Simulation summary

1. ScAl (Pm-3m, #221), isolated [100] nanowire with a diameter of 0.47 nm, made, 3 atoms per repeat, as Al2Sc, 300 K, current along the wire: r²SCAN (remark: not checked against measurements; the relaxation wasn't fully converged; magnetic here, unlike the bulk, perhaps spuriously) ballistic conductance 2.50 G₀, ballistic conductance per cross-sectional area 1.13 ×10¹⁵ S/m², ratio to the bulk's ballistic conductance per area 2.99, ratio to the bulk's conductivity (at the same constant relaxation time) 3.32, share of the ballistic conductance in the majority spin channel 60 %
2. Os2Al3 (I4/mmm), free-standing 0.77 nm diameter [110] nanowire, 15 atoms per repeat, as Al9Os6, 300 K, current along the wire: r²SCAN (remark: not checked against measurements; magnetic here, unlike the bulk, perhaps spuriously; another spin state competes) ballistic conductance 4.99 G₀, ballistic conductance per cross-sectional area 0.829 ×10¹⁵ S/m², ratio to the bulk's ballistic conductance per area 1.49, ratio to the bulk's conductivity (at the same constant relaxation time) 1.09, share of the ballistic conductance in the majority spin channel 50 %
3. ditantalum nitride (Ta2N) (P-3m1, #164), isolated [2-1-10] nanowire with a diameter of 0.58 nm, made, 6 atoms per repeat, as Ta4N2, 300 K, current along the wire: RPBE on rescaled r2SCAN geometries (remark: not checked against measurements) ballistic conductance 4.12 G₀, ballistic conductance per cross-sectional area 1.20 ×10¹⁵ S/m², ratio to the bulk's ballistic conductance per area 1.77, ratio to the bulk's conductivity (at the same constant relaxation time) 1.80, share of the ballistic conductance in the majority spin channel 61 %
4. ditungsten nitride (W2N) (I4_1/amd, #141), isolated [100] nanowire with a diameter of 0.93 nm, made, 24 atoms per repeat, as W16N8, 300 K, current along the wire: RPBE on rescaled r2SCAN geometries (remark: not checked against measurements) ballistic conductance (Fermi level shifted by -0.2 eV) 4.78 G₀, ballistic conductance (Fermi level shifted by -0.1 eV) 4.05 G₀, ballistic conductance (Fermi level shifted by +0.1 eV) 5.04 G₀, ballistic conductance (Fermi level shifted by +0.2 eV) 5.11 G₀
5. platinum dialuminide (PtAl2) (Fm-3m, #225), isolated [110] nanowire with a diameter of 1.05 nm, made, 21 atoms per repeat, as Al14Pt7, 300 K, current along the wire: PBEsol on rescaled r2SCAN geometries (remark: not checked against measurements; partly reconstructed from the ideal cut) ballistic conductance (Fermi level shifted by -0.2 eV) 5.81 G₀, ballistic conductance (Fermi level shifted by -0.1 eV) 6.10 G₀, ballistic conductance (Fermi level shifted by +0.1 eV) 6.60 G₀, ballistic conductance (Fermi level shifted by +0.2 eV) 5.38 G₀
6. Ru2Al3 (I4/mmm, #139), isolated [110] nanowire with a diameter of 1.09 nm, made, 30 atoms per repeat, as Al18Ru12, 300 K, current along the wire: PBEsol on rescaled r2SCAN geometries (remark: not checked against measurements; functionals differ widely on its moments; its moments gain little, and may vanish with more k-points) ballistic conductance 5.06 G₀, ballistic conductance per cross-sectional area 0.422 ×10¹⁵ S/m², ratio to the bulk's ballistic conductance per area 0.815, ratio to the bulk's conductivity (at the same constant relaxation time) 0.380
7. rhodium silicide (RhSi) (Pnma, #62), isolated [100] nanowire with a diameter of 0.61 nm, made, 12 atoms per repeat, as Rh6Si6, 300 K, current along the wire: RPBE on rescaled r2SCAN geometries (remark: not checked against measurements; functionals differ widely on its moments) ballistic conductance (Fermi level shifted by -0.2 eV) 2.54 G₀, ballistic conductance (Fermi level shifted by -0.1 eV) 1.53 G₀, ballistic conductance (Fermi level shifted by +0.1 eV) 2.04 G₀, ballistic conductance (Fermi level shifted by +0.2 eV) 2.21 G₀
8. osmium monosilicide (OsSi) (Pm-3m, #221), isolated [100] nanowire with a diameter of 0.94 nm, made, 16 atoms per repeat, as Os8Si8, 300 K, current along the wire: r²SCAN (remark: not checked against measurements; magnetic here, unlike the bulk, perhaps spuriously; functionals differ widely on its moments; its moments gain little, and may vanish with more k-points) ballistic conductance 7.97 G₀, ballistic conductance per cross-sectional area 0.894 ×10¹⁵ S/m², ratio to the bulk's ballistic conductance per area 2.06, ratio to the bulk's conductivity (at the same constant relaxation time) 0.943, share of the ballistic conductance in the majority spin channel 46 %
9. titanium trialuminide (Al3Ti) (I4/mmm, #139), isolated [100] nanowire with a diameter of 1.29 nm, made, D022 structure, 32 atoms per repeat, as Al24Ti8, 300 K, current along the wire: r²SCAN (remark: not checked against measurements; magnetic here, unlike the bulk, perhaps spuriously) ballistic conductance 5.36 G₀, ballistic conductance per cross-sectional area 0.317 ×10¹⁵ S/m², ratio to the bulk's ballistic conductance per area 0.576, ratio to the bulk's conductivity (at the same constant relaxation time) 0.265, share of the ballistic conductance in the majority spin channel 47 %
10. titanium (Ti) (P6_3/mmc, #194), isolated [2-1-10] nanowire with a diameter of 0.87 nm, made, 10 atoms per repeat, 300 K, current along the wire: RPBE on rescaled r2SCAN geometries (remark: not checked against measurements; functionals differ widely on its moments) ballistic conductance 6.50 G₀, ballistic conductance per cross-sectional area 0.836 ×10¹⁵ S/m², ratio to the bulk's ballistic conductance per area 1.35, ratio to the bulk's conductivity (at the same constant relaxation time) 0.999, share of the ballistic conductance in the better-conducting spin channel 50 %
11. tantalum nitride (TaN) (Fm-3m, #225), isolated [110] nanowire with a diameter of 0.59 nm, made, 8 atoms per repeat, as Ta4N4, 300 K, current along the wire: PBEsol on rescaled r2SCAN geometries (remark: not checked against measurements) ballistic conductance 2.02 G₀, ballistic conductance per cross-sectional area 0.578 ×10¹⁵ S/m², ratio to the bulk's ballistic conductance per area 0.347, ratio to the bulk's conductivity (at the same constant relaxation time) 0.199, share of the ballistic conductance in the better-conducting spin channel 50 %
12. rhenium (Re) (P6_3/mmc, #194), isolated [10-10] nanowire with a diameter of 0.56 nm, made, 8 atoms per repeat, 300 K, current along the wire: r²SCAN (remark: not checked against measurements) ballistic conductance (Fermi level shifted by -0.2 eV) 3.40 G₀, ballistic conductance (Fermi level shifted by -0.1 eV) 2.64 G₀, ballistic conductance (Fermi level shifted by +0.1 eV) 5.35 G₀, ballistic conductance (Fermi level shifted by +0.2 eV) 4.27 G₀
13. zirconium disilicide (ZrSi2) (Cmcm, #63), isolated [001] nanowire with a diameter of 1.32 nm, made, 30 atoms per repeat, as Zr10Si20, 300 K, current along the wire: r²SCAN (remark: not checked against measurements) ballistic conductance 3.91 G₀, ballistic conductance per cross-sectional area 0.221 ×10¹⁵ S/m², ratio to the bulk's ballistic conductance per area 0.590, ratio to the bulk's conductivity (at the same constant relaxation time) 0.402
14. titanium aluminide (TiAl) (P4/mmm, #123), isolated [110] nanowire with a diameter of 1.14 nm, made, indices of the four-atom cell, 18 atoms per repeat, as Al9Ti9, 300 K, current along the wire: RPBE on rescaled r2SCAN geometries (remark: not checked against measurements) ballistic conductance (Fermi level shifted by -0.2 eV) 7.48 G₀, ballistic conductance (Fermi level shifted by -0.1 eV) 8.07 G₀, ballistic conductance (Fermi level shifted by +0.1 eV) 5.76 G₀, ballistic conductance (Fermi level shifted by +0.2 eV) 5.31 G₀